1. amorphous SiO2 with 4.1 OH per nm², etch step (*O)Si(OH)3 + H2O(g) → *OH + Si(OH)4(g) (H2O breaking the last Si-O back bond, with a neighbouring group of the surface as the proton's relay; once the site has reacted with 2 H2O), at the Si that starts bonded to O at 1.61, O at 1.61, O at 1.63 and O at 1.65 Å, whose 1.63 Å bond breaks, 1.45 nm² cell: transition-state theory on HSE06-D3(BJ)//r2SCAN+rVV10 with a CCSD(T) cluster correction (remark: r2SCAN+rVV10 missed its lab check on barriers; one patch of a glass that a learned potential made; one site of one small amorphous model; the products lie above the transition state; the surface is metastable, as it has a lower form) log10(r/s⁻¹) for barrier crossing per vacant site from the gas at 1 Torr and 25 °C -15.3, log10(r/s⁻¹) for barrier crossing per vacant site from the gas at 1 Torr and 250 °C -8.6, log10(r/s⁻¹) for barrier crossing per vacant site from the gas at 1 Torr and 600 °C -4.9, log10 of the elementary-step rate constant in s⁻¹ from the adsorbed state at T = 25 °C -14.8, log10 of the elementary-step rate constant in s⁻¹ from the adsorbed state at T = 250 °C -3.9, log10 of the elementary-step rate constant in s⁻¹ from the adsorbed state at T = 600 °C 1.8
2. H-passivated Si0.75Ge0.25(001)-2×1, except at the reaction site, pseudomorphic to Si with −1.0% in-plane strain, reaction SiH2Cl2(g) → SiH2Cl* + Cl* (dissociative adsorption) at the two atoms of one dimer (bare Ge and bare Ge), lateral cell area of 2.36 nm²: transition-state theory on RPBE//r2SCAN+rVV10 (remark: r2SCAN+rVV10 missed its lab check on barriers; one random arrangement of the alloy) log10(rate/s⁻¹) per free site from the gas at 1 Torr, 400 °C -3.6, log10(rate/s⁻¹) per free site from the gas at 1 Torr, 600 °C -2.4, log10(rate/s⁻¹) per free site from the gas at 1 Torr, 800 °C -1.6, log10(rate/s⁻¹) per free site from the gas at 1 Torr, 1000 °C -1.1